DFT results

Compound	Theory	Grafting energy E_graft [eV per site]	Depth of the valence band maximum below the vacuum level [eV]
F/Si(111)	LDA	-0.843	6.67